Calculated properties

formula & symmetry & case & method & remark & result \\
\hline
orthorhombic CaHfO3(001) & - & top layer 2 O, then O & r2SCAN & - & filled surface-state level above E_v 0.24 eV; empty surface state depth below E_C 0.29 eV; direction-averaged surface stress (tensile positive) 2.8 N/m \\
thortveitite-type Ca2As2O7 & C2/m & - & r2SCAN & - & energy above the ground-state hull 9 meV/atom; cohesive energy E_c 4.98 eV per atom; mass density 3.59 g/cc \\
GaAs & - & Cu_Ga-V_As complex & HSE06 & the host may rearrange around Cu_Ga–v_As(-3) & (−/3−) thermodynamic transition level above the valence band edge 1.31 eV; (−/3−) thermodynamic transition level below the conduction band edge 0.04 eV \\
SeS & Fddd & (001) surface, ending in Se over 2 S & r²SCAN+rVV10 & - & surface energy per unit area 0.1 J m⁻² \\